Q: What does HSE give for Ba3CaHf2S8 (P-3m1)?
A: The density is 4.261 g/cm³, the mean distance to the nearest neighbour is 2.531 Å, the lattice constant a is 7.274 Å, the lattice constant c is 9.061 Å and the mean distance from the S site to its first shell of neighbours is 2.347 Å.

Task: estimate the HSE06+D3 result for rhombohedral La2Te2S (R-3m, No. 166) (under biaxial strain of -3% in the (0001) plane).
Answer: calculated band gap 1.40 eV

Q: What does GGA-PBEsol give for orthorhombic MoNb5Co4Ni2 (Imm2, No. 44)?
A: The density of states within about 0.4 eV of the Fermi level is 1.083 states/eV per atom, the spin polarisation near the Fermi level is 0.64 % and the largest spin moment on one atom is 0.251 μB.

Task: estimate the rSCAN result for tetragonal Ni3AlSn2 (P4/mmm, No. 123) (at 2.5 GPa).
Answer: reflectance at 589 nm 53.52 %, refractive index at 589 nm 2.505, extinction coefficient at 589 nm 3.045, refractive index at 193 nm 1.308 and extinction coefficient at 193 nm 2.676

Q: What does GGA-PBEsol give for monoclinic Ga2Al4N3P3 (Cm, No. 8) (under biaxial strain of -1% in the (100) plane)?
A: The volume is 14.8 Å³ per atom.

Q: What does SG4 give for BaCuZn3 (Pm-3m) (on the lattice of BaPtZn3)?
A: The density of states within about 0.2 eV of the Fermi level is 0.623 states/eV per atom.

Q: What does r²SCAN give for Rh6PdCu (C2)?
A: The volume is 13.6 Å³ per atom.

Task: estimate the GGA-PBEsol result for ScIn2Al2N5 (R3m) (R3m order with 10% unlike pairs).
Answer: calculated band gap 0.43 eV

Task: estimate the GGA-PBEsol result for Ru4Ir3RhCo2 (C2).
Answer: density of states within about 0.2 eV of the Fermi level 1.012 states/eV per atom and spin polarisation near the Fermi level 2.46 %

Task: estimate the r²SCAN result for Zr2PdMn3Al2 (P3m1) (-0.8% biaxial strain in the (10-10) plane).
Answer: density of states within about 0.2 eV of the Fermi level 0.454 states/eV per atom, spin polarisation near the Fermi level -28.85 % and largest spin moment on one atom 3.878 μB

Task: estimate the r2SCAN+SOC result for Mg2AgAu3Zn10 (Cm).
Answer: density of states within about 0.4 eV of the Fermi level 0.261 states/eV per atom

Task: estimate the HSE12 result for orthorhombic NbPdSi (Pnma, No. 62) ((001) in-plane biaxial strain of +2%, no out-of-plane cell relaxation).
Answer: calculated band gap 0.00 eV

Task: estimate the GGA-PBEsol result for CaSc2Ni (P4/mmm).
Answer: density of states within about 0.2 eV of the Fermi level 1.180 states/eV per atom and mean Fermi velocity 2.819 10⁵ m/s

Task: estimate the r²SCAN result for rhombohedral LaInS2 (R-3m, No. 166).
Answer: bulk modulus 42 GPa

Q: What does GGA-PBEsol give for orthorhombic Mg3Be2Se2Te3 (Imm2, No. 44) (remark: without LO-TO splitting)?
A: The highest zone-center phonon frequency is 477 cm⁻¹.

Q: What does HSE give for trigonal MgCdZn4O6 (P3, No. 143) (under biaxial strain of +3% in the (0001) plane)?
A: The strain normal to the (0001) plane is -3.401 %.

Q: What does LDA give for cubic Ru2NiAl (Fm-3m, No. 225) (under biaxial strain of +1% in the (001) plane)?
A: The density of states within about 0.2 eV of the Fermi level is 1.157 states/eV per atom and the mean Fermi velocity is 2.719 10⁵ m/s.

Task: estimate the HSE result for orthorhombic Zn2OCl2 (Fddd, No. 70) (uniaxial strain ∥ [001]: +1.5%, transverse dimensions constant).
Answer: calculated smallest direct gap 3.894 eV, energy relative to the unstrained cell 1.396 meV/atom and uniaxial stress, positive in tension 1.976 GPa

Task: estimate the GGA-PBEsol result for tetragonal ordered Fe3Sn0.5Si0.5 (P4/mmm, No. 123).
Answer: formation energy -0.15 eV per atom

Q: What does r2SCAN+D3(BJ) give for Zr3Te2 (I4/mmm) (+1.5% biaxial strain in the (001) plane)?
A: The calculated band gap is 0.00 eV.

Task: estimate the HSE result for rhombohedral Na4CdAs2 (R-3m, No. 166) (under biaxial strain of +2.4% in the (0001) plane).
Answer: lattice constant a 5.259 Å, lattice constant c 26.18 Å, density 2.813 g/cm³, mean distance to the nearest neighbour 2.793 Å, shortest distance from As to its first shell of neighbours 2.490 Å and longest distance from As to its first shell of neighbours 2.490 Å

Task: estimate the HSE result for orthorhombic PtPd (Pmmn, No. 59).
Answer: density of states within about 0.2 eV of the Fermi level 1.075 states/eV per atom and mean Fermi velocity 4.816 10⁵ m/s

Task: estimate the GGA-PBEsol result for tetragonal Zn2SeO (P-4m2, No. 115).
Answer: formation energy -0.95 eV per atom

Task: estimate the r²SCAN result for tetragonal PuPt2Si2 (P4/nmm, No. 129) (under biaxial strain of +0.5% in the (001) plane) (remark: not the ground state).
Answer: net magnetic moment 1.07 μB per atom

Task: estimate the r²SCAN result for Cr3Rh4 (I4/mmm) (-3% biaxial strain in the (001) plane).
Answer: volume 12.4 Å³ per atom

Q: What does r2SCAN+rVV10 give for orthorhombic UCo2Ni2In (Imm2, No. 44)?
A: The density of states within about 0.4 eV of the Fermi level is 0.981 states/eV per atom.

Task: estimate the PET-MAD-S 1.6 (machine-learned potential) result for Ag5Li3 (P4/mmm).
Answer: volume 17.7 Å³ per atom

Q: What does LDA give for trigonal Bi2CN2O2 (P-3m1, No. 164)?
A: The lowest optical phonon at the zone centre (negative if imaginary) is 69.12 cm⁻¹.

Q: What does HSE give for HfCuGe (P63/mmc)?
A: The formation energy is -0.50 eV per atom.

Task: estimate the HSE06@PBE result for orthorhombic CsNaTa2O6 (Amm2, No. 38).
Answer: calculated smallest direct gap 4.352 eV

Task: estimate the LDA result for hexagonal U3Fe2NiAl3 (P-62m, No. 189).
Answer: density of states within about 0.2 eV of the Fermi level 1.764 states/eV per atom, spin polarisation near the Fermi level 45.21 % and largest spin moment on one atom 0.996 μB

Q: What does r²SCAN give for orthorhombic ZrW2C2 (Immm, No. 71)?
A: The volume is 13.4 Å³ per atom.